Simulation summary

## orthorhombic Al1 As1 Br1 Cu1 (I212121, No. 24), substitutional Pb impurity at the Al site, under -1.6% of biaxial strain in the (001) plane (on the ordered crystal's own axes), 12.5% Pb
revPBE+D3 results
remark: doubtful
total magnetization of the cell: 0.106 μB
maximum spin magnetic moment on a single atom: 0.040 μB

## hexagonal Ta1 Te4 W1 (P-6m2, No. 187), neutral O interstitial, 24-atom cell
rev-vdW-DF2 results
greatest distance moved by any host atom: 0.168 angstrom